{"compound": "Cl-covered Si(001)-2×1", "system": "band of the Ge-Cl stretch of Cl bonded to Ge (one mode per cell) at the reacting site before the step H(g) + Cl* → HCl(g) (at a surface Ge atom next to Ge), 2.4 nm² cell", "method": "rev-vdW-DF2", "d_avg of the bonds involved in the stretching mode [Å]": 2.179}
{"compound": "α-cristobalite SiO2(101) surface with 4.9 single silanol groups per nm²", "system": "band of the O-H stretch of hydrogen-bonded OH bonded to Mo and Si (one mode per cell) at the reacting site after the step Mo(CO)6 → Mo(CO)5* + CO, in-plane cell area of 1.6 nm²", "method": "rev-vdW-DF2", "remark": "the product may have lower forms", "d_avg of the bonds involved in the stretching mode [Å]": 0.991}